compound, space group, case, functional, remark, result
KHoBeF₆, #11, -, r2SCAN+rVV10, -, bulk modulus 60 GPa
NdMnWO₆, #4, -, r2SCAN+U, 4f moments left out, largest atomic moment 3.32 μB; magnetisation 0.00 T; lead of parallel spins over the best other order -3 meV per magnetic atom
CsNa₂TaSe₄, #121, -, r²SCAN, -, volume 33.4 Å³ per atom
Hf(SO₄)(SeO₃), #31, -, HSE, -, computed band gap 5.93 eV
CsRbAu₂I₆, #119, -, HSEsol, -, volume 40.3 Å³ per atom
CsVO₂, #122, -, r2SCAN+U, -, volume 18.9 Å³ per atom
CePd6Sb, P63/mmc, -, r²SCAN, the magnetic order is undecided, net magnetic moment 0.07 μB per atom
Bi₂OSe₂, #62, -, r²SCAN, -, net magnetic moment 0.00 μB per atom
Rb₂AgTaS₄, #70, -, HSE, -, computed least direct gap 3.50 eV
neodymium arsenate, #141, temperature: 1200, PET-OMat corrected by r2SCAN, -, "mean linear thermal expansion from 300 K to 1200 K in dynamics under a potential corrected by DFT 6.0 10⁻⁶/K; largest less least expansion among the cell's axes, from 300 K to 1200 K, in dynamics under a potential corrected by DFT 3.8 10⁻⁶/K; size of the mean linear thermal expansion from 300 to 1200 K 6.0 10⁻⁶/K"
TmAu₂Ge₂, #139, -, r²SCAN, -, formation energy -0.41 eV per atom
Cu₃InI₆, #157, -, HSE, -, computed least direct gap 0.43 eV